HLE17 gives Br5Fr2MoO in I4mm, tetragonal (remark: doubtful) a mh* (harmonic average over directions) of 2.159 mₑ.
DFT-r2SCAN predicts that RbK2ReO4 in I-4 (remark: doubtful) has a mh* (harmonic average over directions) of 5.408 mₑ.
rVV10 predicts that ordered PdSnSe2.5S0.5 in Cm, monoclinic has a mh* (harmonic average over directions) of 1.917 mₑ, an isotropic shear modulus μ (Hill approximation) of 12.06 GPa, an isotropic Young's modulus in the Voigt–Reuss–Hill (VRH) scheme of 31.94 GPa, a highest Γ-point phonon frequency of the simulation cell of 315.1 cm-1, a ΔE_mix vs. C2/m PdSnSe3 and C2/m PdSnS3 of -3.273 meV/atom and a ν_VRH of 0.325.
DFT-r2SCAN gives Ca2Se4Sn in Pbam, orthorhombic (remark: doubtful) a mh* (harmonic average over directions) of 1.327 mₑ.
DFT-PBEsol gives KRhS2 in P-3m1 a mh* (harmonic average over directions) of 1.257 mₑ, an isotropic shear modulus μ (Hill approximation) of 37.81 GPa, an isotropic Young's modulus in the Voigt–Reuss–Hill (VRH) scheme of 96.68 GPa, an elastic stiffness constant C11 of 141.2 GPa and an elastic stiffness constant C12 of 53.93 GPa.
SOGGA11 gives AuK3S2 in R-3c, rhombohedral (remark: doubtful) a mh* (harmonic average over directions) of 5.990 mₑ.
DFT-r2SCAN gives Be5CdS4Te2 in P3m1, trigonal a mh* (harmonic average over directions) of 0.362 mₑ.
DFT-PBEsol predicts that ZnCdBr4 in P2221 has a mh* (harmonic average over directions) of 0.928 mₑ.
DFT-r2SCAN gives Cd3Mg3S2Se4 in P-3m1, trigonal a mh* (harmonic average over directions) of 0.568 mₑ, an isotropic shear modulus μ (Hill approximation) of 40.86 GPa, an isotropic Young's modulus in the Voigt–Reuss–Hill (VRH) scheme of 103.0 GPa, an elastic stiffness constant C11 of 126.7 GPa and an elastic stiffness constant C12 of 43.71 GPa.
r2SCAN+D3(BJ)-ATM gives KMgCuS2 in P2/c (remark: doubtful) a mh* (harmonic average over directions) of 1.083 mₑ.
r2SCAN+D3(BJ)-ATM gives BLiMgO3 in P-1, triclinic a mh* (harmonic average over directions) of 2.408 mₑ.
DFT-r2SCAN gives IO2PbSb in P2_1/m, monoclinic (remark: doubtful) a mh* (harmonic average over directions) of 1.203 mₑ.
r2SCAN+rVV10 predicts that GeInSbSe in P3m1, trigonal has a mh* (harmonic average over directions) of 0.189 mₑ.
DFT-r2SCAN gives AgGa3As2Se2 in P-4m2 a mh* (harmonic average over directions) of 0.147 mₑ.
PBEsol+D3(BJ)-ATM+SOC gives Al4P2AsSb in Pmm2 (remark: doubtful) a mh* (harmonic average over directions) of 0.366 mₑ.
rVV10 predicts that Hf3S4Se2 in P31m, trigonal has a mh* (harmonic average over directions) of 0.634 mₑ, an isotropic shear modulus μ (Hill approximation) of 24.31 GPa, an isotropic Young's modulus in the Voigt–Reuss–Hill (VRH) scheme of 60.05 GPa, an elastic stiffness constant C11 of 128.2 GPa, an elastic stiffness constant C12 of 25.90 GPa and an elastic stiffness constant C13 of 10.82 GPa.